Simulation summary

At the GGA-PBEsol level, silver interfacial diffusion at the coincidence-lattice interface of Ir(111) against O-terminated SiO2 α-quartz (0001) (matched at 13:4 surface cells, rotated by 13.9°, SiO2 strained by -0.4% and -0.4%) (remark: the same calculation in r2SCAN missed its lab check; an idealized interface) shows an energy of the substitutional Ag above the most stable state of Ag there of 0.00 eV, an energy of the pair of substitutional Ag and a vacancy on Ir sites above the most stable state of Ag there of 0.13 eV and an energy of the Ag interstitial or interstitialcy above the most stable state of Ag there of 0.82 eV.
At the LAK on r2SCAN geometries level, an O atom (bonded to 3 In; 2.72 Å from the defect) at an O vacancy holding two H (charge 0; as two H on metals; the missing O was bonded to 4 In; nearest metals In at 2.0 Å, In at 2.2 Å, In at 2.3 Å, In at 2.4 Å and In at 3.3 Å) in In2O3 with an amorphous structure (remark: such values missed their lab check; a learned potential made the glass) shows a quadrupole coupling C_Q of ¹⁷O of 4.91 MHz.